r2SCAN+rVV10 predicts that the lanthanum tin tantalum oxide LaSnTaO6 in No. 7 has a volume of 13.1 Å³/atom.
r²SCAN gives Ca2SiO4 in No. 227 a formation energy of -3.10 eV/atom. In experiments on Ca2SiO4 (phase not stated), the formation enthalpy is -539 kcal/mol (298 K).
HSE06 with spin-orbit coupling predicts that ordered Ba0.5Ca0.5Sn2 in No. 164 has a separation of the Weyl points nearest the Fermi level by HSE06 of 0.00 Å⁻¹ and a log10 of the conduction electrons per cm³ at 300 K by HSE06 of 19.9.
r2SCAN+U gives the strontium manganese oxide Sr3MnO5 in No. 123 a formation energy of -2.78 eV/atom.